Simulation summary

Q: What does RPBE//r²SCAN+rVV10 give for the etch step *MoO2F + *F → MoO2F2(g) (the Mo is an adatom, and takes F from the terrace) on Mo(110) with 0.9 F/nm² on the terrace (1.12 nm² cell) (remark: not checked against measurements)?
A: The ΔE_rxn including desorption of the products is 2.59 eV, the energy of reaction to the adsorbed products, desorption energy not included is 0.49 eV, the energy change on desorption of the gaseous product is 2.10 eV, the reaction energy to the adsorbed product in its most stable configuration found is 0.09 eV and the product desorption energy from the most stable adsorption geometry found is 2.50 eV.